[r²SCAN+rVV10] Sc substituting for Zn at the 180° domain wall on (21-30) in wurtzite ZnO, IDB* inversion domain boundary, kinks every 2½ unit cells, wall step by motion of these kinks, defect charge +1, 1 defect per 89 Å² of wall: shortest bond of Sc (at its best place at the wall) = 1.97 Å, Bader charge of Sc (at its best place at the wall) = 2.03 e, shortest bond of Sc (in its preferred domain) = 1.98 Å, Bader charge of Sc (in its preferred domain) = 2.02 e